Calculated properties

According to HSEsol, neutral V_Sn in hexagonal Nb4SnC2S (space group P-6m2, hexagonal) (32-atom cell) has a density of electronic states g(E) within roughly 0.4 eV on either side of the Fermi level of 0.356 states/eV per atom.

According to r2SCAN, neutral H_i in orthorhombic CaZn (space group Cmcm, orthorhombic) (24-atom cell) has a maximum host-atom displacement of 0.181 Å.

According to PBEsol, Pt_Ni (next to 12 Ni) in tetragonal CrNi3 (space group P4/mmm, tetragonal) (1 in 27) has a substitutional energy of -0.21 eV.

At the r2SCAN+SOC level, neutral V_Pt in cubic HfPtNiZn (space group F-43m, cubic) (32-atom cell, from the pure elements) shows a defect formation energy of 2.18 eV.